crystal; space group; method; real part of the dielectric function at 633 nm; ε″(633 nm)
Fe6CoNi; R-3m; r2SCAN; -2.9; 21
WNi2Ir2; #12; r2SCAN; 1.6; 35